Simulation summary

formula; symmetry; functional; cell parameter a [Å]; c [Å]; theoretical density [g/cm3]; mean nearest-neighbor separation [Å]; shortest interatomic distance [Å]
PdNiAl3; P3m1; DFT-LDA; 4.067; 5.001; 5.703; 2.455; 2.424